Boltzmann equation in the hybrid HSE06, with Pt's mass set to 48 run on AgPtRhO₄ in P2/m, temperature: 300, mass of: Pt, mass: 48.0 finished: mean lattice thermal conductivity at 300 K by the Boltzmann equation in HSE06, with one element's mass changed = 57.67 W/(m K), lattice thermal conductivity in its best direction at 300 K by the Boltzmann equation in HSE06, with one element's mass changed = 87.70 W/(m K), lattice thermal conductivity in its worst direction at 300 K by the Boltzmann equation in HSE06, with one element's mass changed = 24.11 W/(m K), ratio of the best direction's lattice thermal conductivity to the worst's at 300 K by the Boltzmann equation in HSE06, with one element's mass changed = 3.64, mean lattice thermal conductivity with one isotope of each element at 300 K by the Boltzmann equation in HSE06, with one element's mass changed = 58.22 W/(m K), mean width of the phonons, as a share of their frequency, at 300 K by the Boltzmann equation in HSE06, with one element's mass changed = 1.00 %
Boltzmann equation in the hybrid HSE06, with Rb's mass set to 39.1 run on RbZnIn2P3 in P42/mmc, temperature: 300, mass of: Rb, mass: 39.1 finished: mean lattice thermal conductivity at 300 K by the Boltzmann equation in HSE06, with one element's mass changed = 0.98 W/(m K), lattice thermal conductivity in its best direction at 300 K by the Boltzmann equation in HSE06, with one element's mass changed = 1.09 W/(m K), lattice thermal conductivity in its worst direction at 300 K by the Boltzmann equation in HSE06, with one element's mass changed = 0.93 W/(m K), ratio of the best direction's lattice thermal conductivity to the worst's at 300 K by the Boltzmann equation in HSE06, with one element's mass changed = 1.18, mean lattice thermal conductivity with one isotope of each element at 300 K by the Boltzmann equation in HSE06, with one element's mass changed = 0.99 W/(m K), mean width of the phonons, as a share of their frequency, at 300 K by the Boltzmann equation in HSE06, with one element's mass changed = 7.40 %
Boltzmann equation in the hybrid HSE06, with Pb's mass set to 87.6 run on SrPbLa₂Ni₂Ru₂O₁₂ in R3, temperature: 300, mass of: Pb, mass: 87.6 (remark: without scattering by spins) finished: mean lattice thermal conductivity at 300 K by the Boltzmann equation in HSE06, with one element's mass changed = 1.16 W/(m K), lattice thermal conductivity in its best direction at 300 K by the Boltzmann equation in HSE06, with one element's mass changed = 1.17 W/(m K), lattice thermal conductivity in its worst direction at 300 K by the Boltzmann equation in HSE06, with one element's mass changed = 1.14 W/(m K), ratio of the best direction's lattice thermal conductivity to the worst's at 300 K by the Boltzmann equation in HSE06, with one element's mass changed = 1.03, mean lattice thermal conductivity with one isotope of each element at 300 K by the Boltzmann equation in HSE06, with one element's mass changed = 1.17 W/(m K), lattice thermal conductivity along a at 300 K by the Boltzmann equation in HSE06, with one element's mass changed = 1.17 W/(m K)
Boltzmann equation in the hybrid HSE06, with Cu's mass set to 114.8 run on roquesite (copper indium sulfide), temperature: 300, mass of: Cu, mass: 114.8 finished: mean lattice thermal conductivity at 300 K by the Boltzmann equation in HSE06, with one element's mass changed = 4.79 W/(m K), lattice thermal conductivity in its best direction at 300 K by the Boltzmann equation in HSE06, with one element's mass changed = 5.13 W/(m K), lattice thermal conductivity in its worst direction at 300 K by the Boltzmann equation in HSE06, with one element's mass changed = 4.63 W/(m K), ratio of the best direction's lattice thermal conductivity to the worst's at 300 K by the Boltzmann equation in HSE06, with one element's mass changed = 1.11, mean lattice thermal conductivity with one isotope of each element at 300 K by the Boltzmann equation in HSE06, with one element's mass changed = 4.82 W/(m K), mean width of the phonons, as a share of their frequency, at 300 K by the Boltzmann equation in HSE06, with one element's mass changed = 2.10 %